DFT results

Crystal, Symmetry, Functional, Magnetic moment [μB per atom]
Sc4MnAg3 intermetallic, P4/mmm, DFT-r2SCAN, 0.00